D019 Co3Mo, niobium at the cobalt position (Nb_Co), site fraction 1/18 by DFT-HSE06 -> density of states within about 0.4 eV of the Fermi energy 0.543 states/eV per atom, spin polarisation near the Fermi level 11.46 %, M_tot per cell 29.24 μ_B, largest local spin magnetic moment μ_spin 1.974 μ_B
Ti2CSi MAX phase, bismuth at the silicon position (Bi_Si), site fraction 1/8 by DFT (LDA) -> density of states within about 0.4 eV of the Fermi energy 0.385 states/eV per atom
Bi3Sc5S [P63/mcm, hexagonal] by DFT-r2SCAN -> density of states within about 0.4 eV of the Fermi energy 0.749 states/eV per atom
ordered Hf0.25Zr0.75Co [Pmmm, orthorhombic], neutral antisite cobalt on the zirconium sublattice (Co_Zr) (site 1 of 2), 32 atoms per supercell by DFT-r2SCAN -> density of states within about 0.4 eV of the Fermi energy 0.506 states/eV per atom, spin polarisation near the Fermi level 55.32 %, M_tot per cell 17.62 μ_B, largest local spin magnetic moment μ_spin 2.139 μ_B